Computed values

TiCo(110) (space group No. 221), t_film = 8.3 Å by PBEsol (remark: doubtful) → DOS within ~0.2 eV of E_F 0.858 states/eV per atom, spin polarisation in the vicinity of the Fermi level 4.24 %, largest local magnetic moment (spin contribution) 0.246 μ_B
α-Ti(0001) (space group No. 194), t_film = 7.0 Å by LDA (VWN) → DOS within ~0.2 eV of E_F 2.146 states/eV per atom